formula; symmetry; functional; formation energy per atom [eV per atom]
monoclinic ZnAg2SiO4; Pc; DFT-r2SCAN; -1.63
Ca4SnPbO8; P2/m; DFT-PBE; -2.32
Co3Cu; P-6m2; DFT-PBE; 0.07
orthorhombic Pb3S2Se; Immm; PET-MAD-S 1.6 (machine-learned potential); -0.70